{"compound": "Al vacancy near the interface of Si3N4 on the polar faces of Al0.25Ga0.75N", "system": "1.4 Å into Al0.25Ga0.75N from interface 2, N-face Al0.25Ga0.75N (000-1) / Si3N4, 4-fold N coordination", "method": "r²SCAN", "remark": "one site in one model; includes a wider rearrangement of the stack; not converged with the cell's size; the same calculation in HSE06 missed its lab check", "transition level above valence band of Al0.25Ga0.75N (-1/-2) [eV]": 1.20, "transition level above valence band of Al0.25Ga0.75N (-2/-3) [eV]": 1.87}